B2GP-PLYP-D3(BJ)//ωB97X-D3(BJ) predicts that the gas-phase dissociative ionization e⁻ + Ir(MeCp)(C2H4) → Ir(C2H4)⁺ + MeCp + 2 e⁻ (remark: not checked against measurements) has a minimum energy thermochemically required for the reaction at 0 K of 11.79 eV.
transition-state theory on rev-vdW-DF2//r²SCAN+rVV10 (no better than guessing on published processes) gives the initial uptake of trimethylgallium with no inhibitor on bare TiN(100) against amorphous SiO2 terminated by 4.1 OH per nm² (precursor supplied at 10 Pa) (remark: this method missed its lab check on sticking probabilities; first steps on ideal surfaces, not a film's selectivity; one patch of a glass that a learned potential made; the limits are for a further step that takes 1 s or no time; the slab has a lower form; this approach missed its lab check on selectivity; uptake on TiN(100) may be too high) a lower limit of the base-10 logarithm of the rate of uptake on TiN(100) relative to that on SiO2 at 150 °C of -11.6, a lower limit of the base-10 logarithm of the rate of uptake on TiN(100) relative to that on SiO2 at 250 °C of -9.6, a lower limit of the base-10 logarithm of the rate of uptake on TiN(100) relative to that on SiO2 at 350 °C of -8.2, an upper-bound log10 uptake-rate ratio TiN(100)/SiO2 at 150 °C of -5.6, an upper-bound log10 uptake-rate ratio TiN(100)/SiO2 at 250 °C of -4.7 and an upper-bound log10 uptake-rate ratio TiN(100)/SiO2 at 350 °C of -4.0.
RPBE ΔSCF on r²SCAN+rVV10 geometries gives a C atom (in C5CrO5; bonded to O and Cr; one of 4 alike) of reacted Cr(CO)6 (split into C5CrO5 (on Al and Ni) and CO (on Ni)) on pristine NiAl (110) facet (surface coverage 1.08 nm⁻²) (remark: its lab check passed, but had no case like this; other products may be lower) a C 1s binding energy (referenced to the Fermi level, calibrated to one measured line) of 285.55 eV.
optB88-vdW//rev-vdW-DF2 predicts that AlCl2F adsorbed on the (110) facet of Al3Ta with Al as the terminating layer (remark: the same calculation in rev-vdW-DF2 missed its lab check) has an adsorption energy E_ads (negative = bound) of -2.39 eV and a reaction energy to form it from solid aluminum and gaseous HCl, HF and H2 of -5.94 eV.
PBEsol predicts that the band of the Hf-Cl stretch of Cl bonded to Hf (one mode per cell) at the reacting site after the step O-H* + O-HfCl3* → (O)2HfCl2* + HCl (earlier: HfCl4 binds at O-H and loses Cl as HCl) on hydroxylated m-HfO2(-111) with 2.3 terminal and 2.3 bridging OH groups per nm² (slab model with a cell area of 1.3 nm²) (remark: such values missed their lab check in r2SCAN+rVV10; the product may have lower forms) has an ω_harm of 370 cm^-1.
ωB97M-V/SMD//B3LYP-D4 with no outer waters gives the aqueous conversion of [NbO(C3H2O4)(OH)(H2O)2] (distorted octahedral, singlet, ligand bound by 2 carboxyl O) to [NbO(C3H3O4)(OH)2(H2O)] (octahedral, singlet, ligand bound by 2 carboxyl O, protonated at carboxyl O) (balanced by liquid water; ligand, in any protonation state: malonate) (remark: not checked against measurements) a ΔG° at 25 °C of 0.7 kJ mol⁻¹.
rev-vdW-DF2 predicts that solid Ga(C7H13N2)(Me)2 (C7H13N2 has SMILES CN=C(C)C=C(C)[N-]C) (molecular crystal, space group Pmmn, 2 formula units per primitive cell, hypothetical packing copied from the Al analogue) (remark: this method missed its lab check on differences between like compounds; melting and decomposition are ignored; this method overstates metal-organics' vapor pressures, on average over tenfold; this functional's sublimation energies depend on the pseudopotentials) has a log10 of the vapor pressure in Pa at 25 °C of -0.8, a log10 of the vapor pressure in Pa at 75 °C of 1.6, a log10 of the vapor pressure in Pa at 125 °C of 3.4 and a sublimation temperature T_sub at a vapour pressure of 1 mmHg of 360 K.
PBEsol on r²SCAN geometries gives interstitial Cu in a-SiOₓ with stoichiometry parameter x = 1.5 (q = -1, EF = Eg/2 above the VBM, average of the lowest-energy sites of all cells) (remark: not checked against measurements; the glass is a bond-switching model; the glass settled further in some cells) a solution energy relative to bulk Cu of 2.69 eV and a solution energy relative to an isolated Cu atom of -1.38 eV.
HSE06 on r²SCAN geometries gives an O atom (bonded to 2 Ga and 2 Zn; to 1 Ga and 3 Zn without the defect; 2.21 Å from the defect) at an O vacancy (charge +2; the missing O was bonded to 1 In, 1 Ga and 1 Zn; nearest metals In at 1.8 Å, Zn at 2.1 Å, Ga at 2.5 Å, Zn at 2.8 Å and Zn at 3.1 Å) in amorphous InGaZnO4 of low density (5.24 g/cm³) (remark: such values missed their lab check; a learned potential made the glass; includes a lasting rearrangement of the glass) an electric quadrupole coupling constant C_Q of the O-17 nucleus of 3.33 MHz.
PBE0-D3(BJ)//ωB97X-D3(BJ) predicts that the gas-phase dissociative ionization e⁻ + CoCl2(NMe3) → CoCl2⁺ + NMe3 + 2 e⁻ (remark: not checked against measurements) has a minimum energy thermochemically required for the reaction at 0 K of 11.69 eV.
r²SCAN on r²SCAN+rVV10 geometries gives the reaction Si-O + HBr → Si-Br + H-O of one molecule with one Si-O bond in organosilicate glass (SiCOH) with 25% of its bridges as Si-CH2-Si (Si32C16O48H32 model) (for one 1.63 Å Si–O bond selected for low transition-state energy, attacked Si coordinated by 3 O and 1 C, leaving O by 2 Si, Si–O–Si angle 130°) (remark: the same calculation in r2SCAN+rVV10 missed its lab check on reaction energies; the glass is a bond-switching model; the attacked bond doesn't fully break) an energy of reaction from the separated gas molecule and glass, negative when energetically favored of 0.87 eV.
DD-RSH-CAM predicts that aluminum-site zirconium (ZrAl) in α-Al2O3 (space group R-3c) (remark: less sure for a partly filled d or f shell; a charge may not be stable; the host's gap may be too wide; this method missed its lab check) has an ε(-1/-2) − Ev of 9.42 eV, an Ec − ε(-1/-2) of 0.56 eV, an ε(-2/-3) − Ev of 9.65 eV and an Ec − ε(-2/-3) of 0.33 eV.